{"formula": "Si", "sg": "No. 227", "case": "Sn substituting for Si at the Lomer dislocation, Burgers vector 1/2⟨110⟩, line along ⟨110⟩, glide plane (001), core structure: 5/7 ring, one defect per 15.4 Å of line", "xc": "r²SCAN", "remark": "the crystal between the cell's cores is strongly sheared", "nearest-neighbor distance of Sn at the dislocation core, charge state 0 [Å]": 2.61, "Löwdin atomic charge of Sn at the dislocation core (defect charge state 0) [e]": 0.16, "separation between the most favourable binding site and the centre of the dislocation core in charge state 0 [Å]": 3.0, "excess Voronoi cell volume in the defect-free core at its preferred segregation site (charge state 0) [%]": 20.7}